Crystal & Case & Theory & Remark & Result \\
\hline
the aqueous reaction CH3C(O)OOH + Si(OH)(GeH3)(SiH3)2 → CH3COOH + Si(OH)(GeH3)(SiH3)(OSiH3) & undissociated molecules at 1 mol/L in pure water, no explicit solvent & ωB97M-V/C-PCM//B3LYP-D4 & checked against only a few measurements & ΔG at 25 °C -522.3 kJ mol⁻¹ \\
solution-phase reaction H₂O₂ + Al(OH)₂(SbH₂)(H₂O) → H₂O + Al(OH)₂(OSbH₂)(H₂O) (solvent: water) & undissociated molecules at 1 mol/L in pure water, no explicit solvent & LC-ωPBE-D3(BJ)/SMD//B3LYP-D4 & checked against only a few measurements & ΔG at 25 °C -425.9 kJ mol⁻¹ \\
the aqueous reaction H3PO4 + Zn(OH)(OGa(OH)2(H2O))(H2O)2 → P(O)(OH)2(OGa(OH)2(H2O)) + Zn(OH)2(H2O)2 & undissociated molecules at 1 mol/L in pure water, no explicit solvent & ωB97M-V/SMD//B3LYP-D4 & checked against only a few measurements & ΔG at 25 °C 28.3 kJ mol⁻¹; electronic energy of reaction 43.9 kJ mol⁻¹ \\
reaction in water with H₂O and Hf(OH)₃(OAl(OH)₂(H₂O)) as reactants and Al(OH)₃(H₂O) and Hf(OH)₄ as products & undissociated molecules at 1 mol/L in pure water, no explicit solvent & ωB97M-V/C-PCM//B3LYP-D4 & checked against only a few measurements & ΔG at 25 °C 16.5 kJ mol⁻¹ \\
solution-phase reaction HF + GeHF(SiH₃)₂ → GeHF₂(SiH₃) + SiH₄ (solvent: water) & undissociated molecules at 1 mol/L in pure water, no explicit solvent & DLPNO-CCSD(T)/CBS//B3LYP-D4 plus ωB97M-V/SMD solvation & checked against only a few measurements; the continuum hydrates HF too weakly & ΔG at 25 °C -48.7 kJ mol⁻¹ \\
the aqueous reaction HF + Zn(OH)(OIn(OH)2(H2O))(H2O)2 → In(OH)3(H2O) + ZnF(OH)(H2O)2 & undissociated molecules at 1 mol/L in pure water, no explicit solvent & LC-ωPBE-D3(BJ)/SMD//B3LYP-D4 & checked against only a few measurements; the continuum hydrates HF too weakly & ΔG at 25 °C 6.2 kJ mol⁻¹ \\
solution-phase reaction HF + GeH₂F(GeH₃) → GeHF₂(GeH₃) + H₂ (solvent: water) & undissociated molecules at 1 mol/L in pure water, no explicit solvent & LC-ωPBE-D3(BJ)/SMD//B3LYP-D4 & checked against only a few measurements; the continuum hydrates HF too weakly & ΔG at 25 °C -38.7 kJ mol⁻¹ \\
reaction of H₂O with Si(OSiH₃)₃(OP(O)(OH)₂) in aqueous solution to form Si(OH)(OSiH₃)₂(OP(O)(OH)₂) and SiH₃(OH) & undissociated molecules at 1 mol/L in pure water, no explicit solvent & ωB97M-V/SMD//B3LYP-D4 & checked against only a few measurements & ΔG at 25 °C 1.2 kJ mol⁻¹; electronic energy of reaction 19.6 kJ mol⁻¹ \\
solution-phase reaction H₂O₂ + SiH(OH)(GeH₃)(SiH₃) → H₂O + Si(OH)₂(GeH₃)(SiH₃) (solvent: water) & undissociated molecules at 1 mol/L in pure water, no explicit solvent & ωB97M-V/C-PCM//B3LYP-D4 & checked against only a few measurements & ΔG at 25 °C -430.5 kJ mol⁻¹ \\
aqueous reaction H8N4Si2 (SMILES N[Si]1(N)N[SiH2]N1) + H2O → Si(OH)(NH2)2(NHSiH2NH2) & undissociated molecules at 1 mol/L in pure water, no explicit solvent & DLPNO-CCSD(T)/CBS//B3LYP-D4 plus ωB97M-V/SMD solvation & checked against only a few measurements & ΔG at 25 °C -86.2 kJ mol⁻¹ \\
the aqueous reaction H2O + SiH(GeH3)2(SiH3) → Si(OH)(GeH3)2(SiH3) + H2 & undissociated molecules at 1 mol/L in pure water, no explicit solvent & LC-ωPBE-D3(BJ)/SMD//B3LYP-D4 & checked against only a few measurements & ΔG at 25 °C -33.3 kJ mol⁻¹ \\
H₂O₂ + In(OH)₂(OIn(OH)₂(H₂O))(H₂O) → In(OH)₂(OOH)(H₂O) + In(OH)₃(H₂O) in aqueous solution & undissociated molecules at 1 mol/L in pure water, no explicit solvent & LC-ωPBE-D3(BJ)/SMD//B3LYP-D4 & checked against only a few measurements & ΔG at 25 °C 47.7 kJ mol⁻¹ \\
solution-phase reaction H₂O + Si(OH)(SiH₃)₃ → Si(OH)₂(SiH₃)₂ + SiH₄ (solvent: water) & undissociated molecules at 1 mol/L in pure water, no explicit solvent & LC-ωPBE-D3(BJ)/SMD//B3LYP-D4 & checked against only a few measurements & ΔG at 25 °C -84.8 kJ mol⁻¹ \\
solution-phase reaction H₂O + Ge(GeH₃)₃(OGeH₃) → GeH₃(OH) + Ge(OH)(GeH₃)₃ (solvent: water) & undissociated molecules at 1 mol/L in pure water, no explicit solvent & LC-ωPBE-D3(BJ)/SMD//B3LYP-D4 & checked against only a few measurements & ΔG at 25 °C -2.0 kJ mol⁻¹ \\
the aqueous reaction CH3C(O)OOH + SiHF2(GeH3) → CH3COOH + SiHF2(OGeH3) & undissociated molecules at 1 mol/L in pure water, no explicit solvent & LC-ωPBE-D3(BJ)/SMD//B3LYP-D4 & checked against only a few measurements & ΔG at 25 °C -477.2 kJ mol⁻¹ \\
solution-phase reaction Si(CH₃)(OSiH₃)₃ + HF → CH₄ + SiF(OSiH₃)₃ (solvent: water) & undissociated molecules at 1 mol/L in pure water, no explicit solvent & DLPNO-CCSD(T)/CBS//B3LYP-D4 plus ωB97M-V/SMD solvation & checked against only a few measurements; the continuum hydrates HF too weakly & ΔG at 25 °C -130.6 kJ mol⁻¹ \\